Calculated properties

the gas-phase reaction AlMeCl2 + HF → AlFCl2 + CH4
functional: ωB97M(2)//PBE0-D3(BJ)
ΔH(298 K) of reaction: -160.8 kJ mol⁻¹

F⁻-mediated splitting of VO(OH)2-OVO(OH)2 (V2O5 model cluster) at its V–O bond under aqueous conditions, 3 further explicit waters, etchant at 1 mol/L, a path on which the metal first binds the new group
functional: LC-ωPBE-D3(BJ)/SMD//B3LYP-D4
remark: this method missed its lab check; includes the metal's uptake of water; the metal may hold too few waters; forms with a further bridge, which can be much lower, were left out
ΔG(separated reactants → reactant complex) at 25 °C: 11.3 kJ mol⁻¹
relative Gibbs energy of TS1 (V-F bond forming and H transfer, 25 °C, separated reactants taken as zero): 37.2 kJ mol⁻¹
ΔG of the first intermediate (bond unbroken, new non-aqua ligand on the metal) vs. separated reactants at 25 °C: -6.0 kJ mol⁻¹
ΔG(separated reactants → Int2) at 25 °C, with the bond still intact and a new ligand other than water on the metal: 3.1 kJ mol⁻¹
free energy of the third transition state (V-O bond breaking) with respect to the isolated reactants at 25 °C: 28.3 kJ mol⁻¹
Gibbs free energy change from the separated reactants to the product complex at 25 °C: 15.4 kJ mol⁻¹

zinc-blende GeSi, Nb on the Ge site, ordered model, charge +1, Nb relaxed off the site, no free-carrier scattering
functional: PBEsol (partly with r²SCAN force constants) + T-matrix and Boltzmann transport
remark: the same calculation in r2SCAN missed its lab check on dopants that give free carriers; from a small supercell, whose images affect the defect strongly; the real, disordered material conducts heat much less well
phononic thermal conductivity at room temperature with 1 × 10¹⁷ defects per cubic centimeter: 108 W m⁻¹ K⁻¹
κL at room temperature with 1 × 10¹⁸ defects/cm³: 106 W m⁻¹ K⁻¹
phonon thermal conductivity at room temperature and a defect density of 1 × 10¹⁹ cm⁻³: 85.6 W m⁻¹ K⁻¹
lattice heat conductivity for 1 × 10²⁰ defects per cubic centimetre at room temperature: 41.9 W m⁻¹ K⁻¹
lattice thermal conductivity at room temperature for a defect concentration of 1 × 10²¹ cm⁻³: 15.0 W m⁻¹ K⁻¹

AlMe3 adsorbed on bare Rh(111), coverage 1.01 per nm², intact
functional: r²SCAN+rVV10
closest bonding distance of adsorbate Al to surface Rh: 2.46 Å
closest bonding distance of adsorbate C to surface Rh: 2.15 Å
largest Δr(Al–C) upon adsorption: 0.345 Å
largest Δr(C–H) upon adsorption: 0.010 Å

first intermediate in the aqueous oxidation of the Ge-Si bond of GeH(OH)2-SiH3 (a cluster model of SiGe) by H2O2, 3 further explicit waters, etchant at 1 mol/L, multistep oxidation; at this point: with the bond whole
functional: ωB97M-V/SMD//B3LYP-D4
Ge-Si WBO (bond to leaving group): 0.87
IAO charge on the central Ge atom: 0.90 e
intrinsic atomic orbital (IAO) charge of the departing silicon: 0.61 e

dimer-reconstructed Si(100)-(2×1) surface with each dimer atom capped by one H, etch step (*Si)2(*SiH)GeF + HF(g) → (*Si)(*SiH)GeF2 + *SiH (HF breaking the Ge-Si back bond; Ge in place of the reacting Si atom), 1.18 nm² cell
functional: r²SCAN+rVV10
remark: this method missed its lab check on barriers
activation energy Ea, referenced to the adsorbed state: 1.85 eV
saddle-point energy relative to the separated reactants: 1.29 eV
backward reaction barrier: 1.36 eV

an adlayer of acac on Mo(111), 1.55 nm² cell, acac: acetylacetonate
functional: r²SCAN+rVV10//rev-vdW-DF2
remark: not checked against measurements; lies above a mixture of thinner and denser layers in rev-vdW-DF2
E_f/adsorbate (mean) at 1.3 per nm², gas references CH4, H2O and H2: 2.59 eV

aluminum nitride (AlN), interstitial Au atom
functional: HSE06
remark: a lower state may be missing; spin-orbit coupling matters here, and is left out; less sure for a partly filled d or f shell; the host's gap may be too narrow; this method missed its lab check
trap level Et − Ev (+/−): 4.26 eV
trap depth Ec − Et (+/−): 1.34 eV

hydrogenated amorphous silicon carbide (SiC:H) with 42% H (modelled as Si40C44H60), reaction Si-CH3 + NH3 → Si-NH2 + CH4 of one molecule with one Si-CH3 bond, at one 1.89 Å bond picked as typical, with the attacked Si bonded to 4 C, and the leaving C to 3 H and 1 Si at angles of 111°, 111° and 112° to the bond
functional: r²SCAN on r²SCAN+rVV10 geometries
remark: barely checked against measurements; the glass is a bond-switching model; probably about 0.2 eV too low, to judge by coupled cluster on molecules
transition-state energy relative to the gas-phase molecule and pristine glass: 3.14 eV
transition-state energy above the molecule's lowest state beside the bond: 2.45 eV

missing O atom near the interface of amorphous Al2O3 with amorphous In3GaZn2O8, 0.4 Å into the amorphous Al2O3 from interface 2, total charge +1, reaction: H in the O vacancy → the vacancy + H on a nearby anion
functional: r²SCAN + harmonic transition-state theory
remark: one path at one site in one model; the products have a lower arrangement; only H's modes are counted; no tunnelling; not checked against measurements
ratio of reverse rate constants for H and D, kr(H)/kr(D), at 125 °C: 4.5
ratio of reverse rate constants for H and D, kr(H)/kr(D), at 400 °C: 2.5

an intermediate of the gas-phase ligand exchange AlF3 + BCl3 → AlClF2 + BCl2F, singlet, with both the old and the new bonds
functional: ωB97X-D3(BJ)
entropy with respect to the infinitely separated reactants (298 K, 1 bar): -153.4 J/(mol K)
Hirshfeld group charge Q of the atoms originating from the first reactant: -0.02 e

the reaction 2 TiSi(s) + SiH2Cl2(g) → 3/2 TiSi2(s) + 1/2 TiCl4(g) + H2(g)
functional: r²SCAN+rVV10//rev-vdW-DF2
remark: this method missed its lab check, putting depositions too far uphill
electronic reaction energy ΔEr: -0.25 eV
thermodynamic driving force as ΔG of reaction at 200 °C, each gas at 1 bar: -0.52 eV
thermodynamic driving force as ΔG of reaction at 300 °C, each gas at 1 bar: -0.57 eV
thermodynamic driving force as ΔG of reaction at 400 °C, each gas at 1 bar: -0.62 eV

CCCHCHCHCHCHO(ads) → CCCHCHCHCHCO(ads) + H(ads) on the Cu(111) surface
functional: RPBE//rev-vdW-DF2
energy barrier for the surface reaction from the adsorbed initial state: 1.15 eV

a free-standing (110) film of 6 cation layers cut from tetragonal (P42/nmc) HfO2, indexed on a 3.6 × 3.6 × 5.2 Å cell, with 2 H2O taken up on each face per 26 Å² cell
functional: r²SCAN+rVV10
remark: not checked against measurements; it may have no barrier to the lower form; only metastable
tensile (+) or compressive (−) surface stress along the cell's 5.04 Å axis: -1.01 N/m
surface stress in the in-plane direction orthogonal to the 5.04 Å edge of the surface cell (positive values tensile): 0.17 N/m
magnitude of the surface shear stress along the 5.04 Å cell edge: 0.01 N/m

clean Pt(111), reaction MoCl5 → MoCl4* + Cl* at a full inhibitor layer of 3-hexyne (bound by hexyne → C6H9* + ½ H2; 3.0 per nm²), less one molecule per cell,, 1.67 nm² cell, gas at 10 Pa
functional: transition-state theory on r²SCAN+rVV10
remark: not checked against measurements; an unconfirmed saddle; with estimated vibrations
Arrhenius activation energy for reaction from the adsorbed state (400 °C): 0.65 eV
log10(A / s⁻¹) for the reaction from the adsorbed state at 400 °C: 13.2
log10 of the rate constant from the adsorbed state in s⁻¹ at 400 °C: 8.4
log10 of the reverse rate constant in s⁻¹ at 400 °C: 9.8
log₁₀ of the forward reaction rate per surface site (s⁻¹) at 400 °C, back reaction ignored: 4.1

ionizing electron–SiH3(CF3) collision producing SiH3 + CF3⁺ + 2e in the gas phase
functional: ωB97M-V//ωB97X-D3(BJ)
remark: not checked against measurements
thermochemical reaction threshold ΔE(0 K): 12.63 eV